DFT results

[WC] Sc2AgZn in Cmcm: density of states within about 0.2 eV of the Fermi level = 0.877 states/eV per atom
[r2SCAN] Ti2Si in I4/mcm: bulk modulus = 149 GPa
[HSE12] MgMnCoPt in P42/mmc: net moment = 1.43 μB per atom
[r2SCAN] AlGaP2Te4Se4 in P1 (remark: doubtful): hole mass (harmonic mean over directions) = 0.531 m_e